According to PBEsol, the (010) surface plane of TiTa in Cmmm (13.9 Å film) has a density of states within about 0.2 eV of the Fermi level of 1.773 states/eV per atom. According to PBEsol, an arsenic atom occupying a sulfur lattice site (site 1 of 4) in ordered CdS0.8Se0.2 in Cm (1 in 12) (remark: doubtful: the moment doesn't fit the electron count, so bands are partly filled on this k-mesh) has a calculated widest gap near the Fermi level of 0.450 eV and a calculated gap between filled and empty levels of 0.000 eV. At the LDA+SOC level, RbAu5 in P6/mmm (remark: doubtful) shows a density of states within about 0.4 eV of the Fermi level of 0.237 states/eV per atom. At the PBE+D3(BJ) level, an iodine atom occupying a sulfur lattice site (next to 3 Zr) in ZrMoS4 in P-6m2 (under -1.6% of biaxial strain in the (0001) plane, 1 in 16) shows a substitution energy of 0.36 eV. At the optB88-vdW level, a neutral hydrogen self-interstitial in BaHCl (barium hydride chloride) in P4/nmm (24-atom cell) shows a net spin moment of the cell of 1 μB and a largest spin moment on one atom of 0.184 μB. At the PBE+D3(BJ) level, a neutral selenium-on-sulfur antisite defect in ordered In0.5Ga0.5S0.5Se0.5 in P-6m2 (32-atom cell) shows a calculated widest gap near the Fermi level of 0.612 eV and a calculated gap between filled and empty levels of 0.612 eV. At the r2SCAN level, a barium atom occupying a rubidium lattice site in cubic perovskite rubidium trifluorocadmate (1 in 8) shows a lattice constant a of 4.449 Å, a mean distance from the doped site to its 12 nearest neighbours of 2.933 Å and a change in volume per atom of 1.436 %. At the revPBE level, CdIn in Cmmm shows a density of states at the Fermi level of 0.426 states/eV per atom. According to PBE, the (100) surface of BaNi2P2 in I4/mmm (4.0 Å film) has a mean distance to the nearest neighbour of 2.355 Å, a distance between the film's outermost nuclei of 2.802 Å and a shortest distance between two atoms of 2.167 Å. At the r2SCAN level, chalcopyrite GaP0.5As0.5 (remark: doubtful: it includes the strain energy of another functional's geometry) shows an energy of formation of -0.49 eV per atom. At the SevenNet-l3i5 (machine-learned potential) level, the (010) surface plane of ordered In0.75Al0.25P in Cm (10.3 Å film) shows a surface energy of 0.63 J/m². At the LDA level, a nanosheet of Hf2TiSe6 in C2/m (1 layer) (remark: doubtful) shows a density of states within about 0.2 eV of the Fermi level of 0.160 states/eV per atom. At the SCAN level, ordered CdSn2S1.5Se1.5 in P2/m (remark: doubtful: it includes the strain energy of another functional's geometry) shows an energy of formation of -0.43 eV per atom. According to PBE+D3, a neutral N vacancy (next to 1 Ge and 2 Si) in Ge3Si3N8 in R3 (28-atom cell) has a net spin moment of the cell of 1 μB and a largest spin moment on one atom of 0.364 μB. At the PBEsol level, InGaAlAs3 in P3m1 shows a lowest optical phonon at the zone centre (negative if imaginary) of 43.94 cm⁻¹. At the PBEsol level, ordered Ni2Ge0.5Si0.5 in Pmn2_1 shows an energy of formation of -0.49 eV per atom.